Task: estimate the PBEsol at r2SCAN's lattice result for F on the C site (FC) in 4H-carborundum (4H polytype, charge +1, Cs symmetry).
Answer: ⟨d(F–Si)⟩ over 2 Si neighbors of the defect F 1.809 Å